First-principles data

## pristine Cu(111), N atom (bonded to 2 C and Hf; N-C 1.45 to 1.46 Å, N-Hf 2.06 Å) of intact adsorbed Hf(NEtMe)4, coverage 0.67 per nm²
r2SCAN ΔSCF on r2SCAN+rVV10 geometries results
remark: its lab check passed, but had no case like this; the hole is probably overscreened in this small cell; a charge-transfer final state, so the main line may lie higher
core-level N 1s binding energy (from the Fermi level, calibrated to one measured line): 397.93 eV

## beta-Ga2O3 (C2/m), Li on Ga's site next to a vacancy of O, on the Ga site with 4 O neighbours at a mean 1.84 Å and the O site with 3 Ga neighbours at a mean 1.91 Å, net spin 1 μB at charge +1 and 0 μB at charge 0
DFT (r2SCAN) results
remark: this method missed its lab check
transition level above valence band (+1/0): 0.24 eV
transition level below conduction band (+1/0): 2.78 eV

## amorphous InGaZnO4, Zn atom (with a share of the trapped electrons; neighbours O at 1.97 and 2.03 Å; nearest metal Zn at 2.47 Å; 1.23 Å from the defect) at an O vacancy with one H 2.7 Å away (charge -1; as H on metal; the missing O was bonded to 1 In and 2 Zn; the metals nearest to the vacant site are Zn at 1.2 Å, Zn at 1.8 Å, In at 2.3 Å, Ga at 2.9 Å and Ga at 2.9 Å)
DFT (r2SCAN) results
remark: not checked against measurements; a learned potential made the glass; metals trap two of the electrons, and in HSE06 such forms are almost never as stable as charge +1; without the cell's charged background, about 0.2 eV higher per unit of positive charge; with the core hole its sign may differ
initial-state Zn 1s binding-energy shift (relative to its element's mean in the defect-free film): 1.17 eV
initial-state Zn 1s binding-energy shift (relative to the same atom without the defect): 1.20 eV

## polar orthorhombic HfO2 (Pca21, No. 29), Ti substitutional on Hf, charge -1, spin 1/2, about C1 symmetry, nucleus: Ti with 7 O at 2.03 to 2.39 Å, part of the defect and with the most spin
DD-PBE0 on HSE06 geometries results
remark: the electron may be partly the host's own
net spin on the atom (in its Voronoi cell): 0.906 electrons

## magnesium oxide MgO, Sc substitutional on Mg paired with a vacancy on the Mg sublattice, charge 0, spin 1/2, about Cs symmetry, nucleus: O with 6 Mg at 2.08 to 2.14 Å, 2.94 Å from the atom with the most spin, mean of 2 alike
hybrid DFT (HSE06) results
remark: HSE06, which gave the structure, may spread the hole too far
isotropic ¹⁷O hyperfine coupling a: -2.13 MHz
axial ¹⁷O hyperfine coupling b (A∥ = a + 2b): -4.94 MHz
quadrupole coupling eQVzz/h of ¹⁷O: -0.71 MHz
field-gradient asymmetry η: 0.60
net spin on the atom (in its Voronoi cell): 0.027 electrons
net s spin on the atom (in its PAW sphere): 0.001 electrons

## orthorhombic Sb2Se3 (Pnma), interstitial Pd
r2SCAN+rVV10 with HSE06 band edges results
remark: a lower state may be missing
zero phonon line (hole capture at charge -2): 0.76 eV
relaxation energy (hole capture at charge -2): 0.20 eV
mean phonon energy (hole capture at charge -2): 14 meV
lower bound on the Huang Rhys factor (hole capture at charge -2): 14.2
classical barrier to nonradiative capture (hole capture at charge -2): 0.39 eV
emission width at 300 K (hole capture at charge -2): 0.24 eV

## tetragonal P4mm PbZr0.5Ti0.5O3(001) ferroelectric capacitor with Ni(001) electrodes under short-circuit boundary conditions, 16 cation planes thick, ending in (Zr,Ti)O2 below and PbO above, ordered alloy, fcc Ni strained to fit the film, single domain, polarized away from the top interface, planes counted from the interface that the polarization points away from
r2SCAN+rVV10 results
remark: not checked against measurements; an interface reacted
mean cation Bader charge in cation plane 13: 1.40 e
mean cation Bader charge in cation plane 14: 2.46 e
mean cation Bader charge in cation plane 15: 1.35 e
mean cation Bader charge in cation plane 16: 2.16 e

## cobalt silicide Co2Si (Pnma, No. 62), randomly placed interstitial O atoms, 3.1 per 100 lattice sites, begun with parallel moments
r2SCAN on PBEsol geometries results
remark: any ferromagnetism of this host is weak, and may not be real; this functional tends to overestimate metals' moments
density of states at the Fermi level: 0.50 states/(eV atom)

## clean α-Al2O3(1-102), surface Al atom (bonded to 5 O, and to S of the adsorbate; level with the adsorbate-free surface's top heavy atom) beside reacted EtSH (split into C2H5S (on Al) and H (on O)), coverage 0.82 per nm²
HSE06 ΔSCF on r2SCAN+rVV10 geometries results
remark: its lab check passed, but had no case like this; other products may be lower
core-level Al 2p3/2 binding-energy shift (relative to the substrate's own line): -0.22 eV

## gas-phase reaction of IrCl(CO)3 with (CH3)2NNH2 to form Ir(CH3N(CH3)NH)(CO)3 by proton transfer and HCl elimination
collision-limit rate theory on r2SCAN-D4//ωB97X-D3(BJ) results
remark: the same calculation in ωB97M-V missed its lab check on rates; no saddle was found, and the real rate may be far lower
log10 of an upper bound on the rate constant in cm³ molecule⁻¹ s⁻¹ (100 °C, high-pressure limit): -19.7
log10 of an upper bound on the rate constant in cm³ molecule⁻¹ s⁻¹ (200 °C, high-pressure limit): -17.9
log10 of an upper bound on the rate constant in cm³ molecule⁻¹ s⁻¹ (300 °C, high-pressure limit): -16.7
log10 of an upper bound on the rate constant in cm³ molecule⁻¹ s⁻¹ (400 °C, high-pressure limit): -15.8

## β-Si3N4(0001) with 6.0 NH2 and 6.0 NH per nm², reaction N-H* + Y(MeCp)3 → N-Y(MeCp)2* + MeCpH (first ligand exchange), 1.50 nm² cell
rev-vdW-DF2//r2SCAN+rVV10 results
remark: not checked against measurements
adsorption energy before reaction (negative if bound): -0.92 eV
reaction energy (from the separated reactants to the separated products): 0.58 eV
reaction energy (from the separated reactants to the separated products, at the best site found): 0.32 eV
reaction energy (from the separated reactants to the adsorbed products, before desorption): 0.05 eV
desorption energy of the gaseous product: 0.53 eV

## tantalum nitride Ta4N3 (I4/mmm, No. 139), Nb substitutional on Ta, vacancy-ordered rock-salt structure, the lowest of the inequivalent sites
DFT (r2SCAN) results
remark: not checked against measurements; the ideal crystal is unstable in this method
solution energy (against bulk Nb and bulk Ta): -0.27 eV

## reaction Ir(CH2CHCH2)(CO)3(g) + 19/4 O2(g) → Ir(s) + 6 CO2(g) + 2 H2(g) + 1/2 H2O(g)
RPBE//rev-vdW-DF2 results
remark: this method missed its lab check, putting depositions too far uphill
electronic reaction energy: -20.24 eV
reaction free energy with each gas at 1 bar (200 °C): -21.61 eV
reaction free energy with each gas at 1 bar (300 °C): -21.86 eV
reaction free energy with each gas at 1 bar (400 °C): -22.11 eV

## 4H-SiC, vanadium substitutional on Si paired with the C self-interstitial, in its lowest form at each charge
DD-r2SCAN results
remark: the spin is unsure; not checked against measurements
lowest principal value of the elastic dipole (positive if it expands the crystal) (charge +1, Fermi level at the valence band top): 17.5 eV
middle principal value of the elastic dipole (positive if it expands the crystal) (charge +1, Fermi level at the valence band top): 17.5 eV
highest principal value of the elastic dipole (positive if it expands the crystal) (charge +1, Fermi level at the valence band top): 20.2 eV

## F on O's site in amorphous In-Ga-Zn oxide (In:Ga:Zn = 1:3:2), at an O site originally bonded to Ga at 1.85 Å, Ga at 1.87 Å, Ga at 1.89 Å
HSE06 (relaxed in HSE06) results
remark: a learned potential made the glass; not checked against measurements; one site in one model; one of its charges may have a lower form; the ion has left its site, so it's more like an interstitial near a neutral vacancy
transition level below conduction band (+1/-1): -0.18 eV

## Zn2SnO4 (P4122) with Ti on 6.25% of the Zn sites (1.5×10²¹ cm⁻³), periodic array of neutral dopants, site beside 6 O, at the undoped r2SCAN lattice, site symmetry 2, no spin-orbit coupling
TASK on r2SCAN geometries results
remark: the same calculation in HSE06 missed its lab check
computed change in the band gap (undoped host with as many electrons in jellium): -0.055 eV
rise of the absorption edge (undoped host with as many electrons in jellium): 1.244 eV
optical effective mass (undoped host with as many electrons in jellium): 0.481 m_e
unscreened plasma energy (undoped host with as many electrons in jellium): 2.10 eV

## gas-phase dissociative ionization e⁻ + VCl3(OSiMe3) → VCl3 + OSiMe3⁺ (rearranged) + 2 e⁻
ωB97M-V//ωB97X-D3(BJ) results
remark: not checked against measurements
thermochemical threshold energy at 0 K: 9.80 eV

## polar o-ZrO2 with 6.25% of the cations replaced by Ga and 1.56% of the O sites left vacant as compensation, clamped to the polar phase's (111) plane at +1% biaxial strain, in its own lowest orientation, one quasi-random Zr30Ga2O63 cell
r2SCAN+rVV10 results
volume per cation site: 34.04 Å³
mean in-plane stress (positive if tensile): 2.5 GPa

## splitting of surface-bound Al(CH3)2Cl into adsorbed Al(CH3)2 and one chlorine adatom on the aluminum-terminated (110) face of Al3Ti precovered with 15.0 fluorine atoms per square nanometer, 1.4 nm² cell
RPBE//rev-vdW-DF2 results
remark: the layer has a lower arrangement that the search missed; the surface itself rearranges; the layer rearranges into a higher form than its reference, and a lower one may exist; may include a further rebuilding of the surface; any barrier to entering the layer is left out; only an estimate, as no saddle converged
energy of the transition state relative to the gas-phase reactant: -0.24 eV

## zero-bias junction of w-Al0.67Sc0.33N(0001) with Ti-terminated TiN(111) on both sides, 8 cation planes thick, ordered alloy with zigzag chains of the rarer cation, rock-salt TiN strained to fit the film, single domain, with 1/3 O added for each outermost cation at its top interface, polarized away from the top interface, planes counted from the interface that the polarization points away from
r2SCAN+rVV10 results
remark: not checked against measurements; the electrode is strained by up to 5.6%; an interface reacted
mean cation Bader charge in cation plane 7: 2.22 e
mean cation Bader charge in cation plane 8: 1.73 e

## rutile TiO2 (P42/mnm, No. 136), Ir substitutional on Ti, net spin 3 μB at charge +2 and 2 μB at charge +1
hybrid DFT (HSE06) results
remark: depends on the cell's size
mass-weighted displacement ΔQ between the charge states (+2/+1): 1.71 amu^½ Å
largest displacement of an atom between the charge states (+2/+1): 0.09 Å

## loss of one H atom from adsorbed CH2NH2 to the surface, forming CHNH2* and H*, on Al-terminated NiAl(100)
RPBE//rev-vdW-DF2 results
activation barrier from the adsorbed reactant: 1.49 eV

## amorphous In-Zn oxide (In:Zn = 1:3), Zn atom (bonded to 4 O at 1.91 to 2.01 Å), defect-free, quenched sample 6
LAK on r2SCAN geometries results
remark: such values missed their lab check; a learned potential made the glass
quadrupole coupling C_Q of ⁶⁷Zn: -19.2 MHz

## amorphous GeSe2, reaction Ge-Se + NH3 → Ge-NH2 + H-Se of one molecule with one Ge-Se bond, at one 2.35 Å bond picked as typical, with the attacked Ge bonded to 4 Se, and the leaving Se to 2 Ge at an angle of 107° to the bond
PBE0-D3(BJ) on r2SCAN+rVV10 geometries results
remark: barely checked against measurements; a learned potential made the glass; probably about 0.2 eV too low, to judge by coupled cluster on molecules; the highest of 2 saddles
transition-state energy (relative to the free gas and the empty glass): 1.24 eV
activation barrier (from the molecule's lowest state beside the bond): 1.40 eV